Calculated properties

## K<sub>4</sub>Zn<sub>3</sub>CdO<sub>6</sub> [P1]
MACE-MPA-0 (machine-learned potential) results
volume: 16.6 Å³ per atom

## WCr<sub>2</sub>Si<sub>6</sub> (001) surface [C222], 12.8-Å-thick slab
GGA-PBE results
remark: doubtful
work function: 4.26 eV

## BaAu<sub>2</sub> [P6/mmm]
PET-OMat-S (machine-learned potential) results
formation energy: -0.76 eV per atom

## defect chalcopyrite CdGa<sub>2</sub>Se<sub>4</sub> [I-4], neutral Cd vacancy, simulation box of 35 atoms
GGA-PBEsol results
mean outward shift of the defect site's first shell of neighbours: -0.330 Å
largest shift of a host atom: 0.365 Å

## Nb<sub>2</sub>RuPt [P4/mmm], neutral Nb antisite on the Pt site, 32-atom cell, μ<sub>i</sub> = μ<sub>i</sub>(pure element)
GGA-PBEsol results
formation energy: 1.33 eV

## L12 Fe<sub>3</sub>Pt, substitutional Co on the Fe site, doped with 16.7% cobalt
rSCAN results
density of states within about 0.4 eV of the Fermi level: 0.799 states/eV per atom
spin polarisation near the Fermi level: -68.33 %
net spin moment of the cell: 17.43 μB
largest spin moment on one atom: 3.062 μB

## IrCoCuAl<sub>3</sub> [P4mm], neutral Co antisite on the Al site (next to 6 Al, 4 Co and 4 Ir), 24-atom cell, μ<sub>i</sub> = μ<sub>i</sub>(pure element)
r²SCAN results
formation energy: 1.72 eV

## Y<sub>2</sub>Sc<sub>3</sub>N<sub>5</sub> [Immm], substitutional O on the N site (next to 4 Sc and 2 Y), 1 out of 15
GGA-PBEsol results
substitution energy: -3.25 eV